At the r2SCAN on HSE06 geometries level, Os on In's site in bixbyite In2O3 (Ia-3) (charge +3, spin 1, on the In site with 6 O at a mean 2.19 Å, about C2 symmetry, nucleus: In with 6 O at 2.10 to 2.38 Å, 3.92 Å from the atom with the most spin, mean of 2 alike) (remark: the isotropic part lacks core polarization) shows an isotropic hyperfine coupling constant a_iso for ¹¹⁵In of 6.19 MHz and an anisotropic ¹¹⁵In hyperfine interaction constant b (A∥ = a + 2b) of 0.45 MHz.